Simulation summary

With r²SCAN, we obtain for RbBaHf6N9 (C2, No. 5) a modulus of rigidity (G) of 67 GPa and a Young's modulus of 174 GPa.

Calculations on KLa3Te4 (I4/mmm, No. 139) with r2SCAN+rVV10 yield a heat of formation of -1.76 eV per atom.

With r2SCAN+U, we obtain for TiV2MoO10 (P21, No. 4) a heat of formation of -2.40 eV per atom.

With r2SCAN+rVV10, we obtain for Au5RuSb5BrF36 (P-1) a bulk modulus of 22 GPa.

With r2SCAN+rVV10, we obtain for Ta2NbO4(PO4)2F (P21/c, No. 14) a mass density of 4.70 g/cc, a signed distance to the hull of all other phases (positive above) of 30 meV atom⁻¹ and an E_coh per atom of 6.51 eV per atom.

When Bi2O3 (β (tetragonal)) is measured, the Young's modulus is 90 GPa (490 nm film on fused quartz, (021) oriented, nanoindentation). With r2SCAN+rVV10, we obtain for tetragonal β-Bi2O3 a modulus of rigidity (G) of 34 GPa and a Young's modulus of 80 GPa.

Calculations on NdTbGaAlO6 (P-1) with HSE yield a mass density of 7.58 g/cc and a signed distance to the hull of all other phases (positive above) of 34 meV atom⁻¹.

With r²SCAN, we obtain for Ti8CN7 (Fm-3m) a mass density of 5.36 g/cc, a signed distance to the hull of all other phases (positive above) of 1 meV atom⁻¹, an E_coh per atom of 6.75 eV per atom and a DOS(EF) of 0.38 per eV per atom.